crystal & symmetry & theory & remark & bulk over shear modulus & longitudinal sound speed [km/s] & transverse sound speed [km/s] & mean sound speed [km/s] & Debye temperature [K] & minimum lattice thermal conductivity [W/(m K)] \\
\hline
Ca2RhZn & P21/m & r2SCAN meta-GGA & metallic, and in good metals electrons carry most of the heat & 1.91 & 4.17 & 2.31 & 2.58 & 266 & 0.59 \\